Simulation summary

We ran PBEsol on P$_2$Ru$_2$Y (space group I4/mmm) and found that its enthalpy of formation is -1.12 eV/atom.
We ran r2SCAN on NbO$_8$Si$_2$Y (space group I-4) and found that its calculated direct gap E$_g$,dir is 3.109 eV.
We ran SevenNet-l3i5 (machine-learned potential) on BaLi$_2$SeSiTe$_3$ (space group Cm) (remark: without LO-TO splitting) and found that its highest-frequency Γ mode without LO–TO splitting is 366 cm⁻¹.
We ran PBEsol on CaMg$_2$Sb$_2$ (space group P-3m1) and found that its Hill-averaged shear modulus G$_H$ is 27.46 GPa, its VRH Young's modulus is 67.84 GPa, its C11 is 82.84 GPa, its C12 is 29.68 GPa and its C13 is 23.23 GPa.